DFT results

DFT (r2SCAN) gives the neutral V(Ni) defect (site 3 of 4) in orthorhombic Mn2Ni9Pt (space group Cmmm) (pure-element reservoirs, 24-atom supercell) a formation energy of 1.73 eV.

hybrid DFT (HSE06) predicts that monoclinic Pd5Ti2 (space group C2/c) has a density of states within about 0.4 eV of the Fermi level of 0.504 states/eV per atom.

DFT (r2SCAN) gives trigonal Eu2O2S (10-11) (space group P-3m1) (film thickness 8.9 Å) a surface energy of 1.39 J/m².

DFT (PBEsol) predicts that rhombohedral Al9CaSr4 (space group R-3m) has a bulk modulus of 47 GPa.